{"formula": "O vacancy with added NH near the interface of amorphous La2O3 on amorphous SiO2", "case": "z = 0.5 Å into amorphous La2O3, with z = 0 at interface 1", "xc": "HSE06", "remark": "one site in one model; a metastable level; the passivant doesn't stay bonded at the defect; its depth differs with its charge; this method missed its lab check", "(+2/+1) charge transition level above the VBM of amorphous La2O3 [eV]": 2.24}